First-principles data

compound  system  theory  remark  result
α-cristobalite SiO2(101) with 4.9 single silanols per nm²  C atom (in C2H6O2Si; bonded to 3 H and O; one of 2 alike) of the adsorbed product of the step O-Si(nPr)(OMe)2* + H → O-Si(OMe)2* + C3H8 (earlier: Si(nPr)(OMe)3 binds at O-H and loses OMe as MeOH), coverage 0.61 per nm²  PBEsol ΔSCF on r2SCAN+rVV10 geometries  its lab check passed, but had no case like this; the product may have lower forms  core-level C 1s binding energy (from the vacuum level of the adsorbate-free surface, calibrated to one measured line) 292.31 eV
clean Ru(0001)  C atom (bonded to 3 H and C) of intact adsorbed Si(nPr)Cl3, surface coverage 0.99 nm⁻²  PBEsol ΔSCF on r2SCAN+rVV10 geometries  its lab check passed, but had no case like this; at best metastable, as a reacted form is lower  core-level C 1s binding energy (from the Fermi level, calibrated to one measured line) 284.39 eV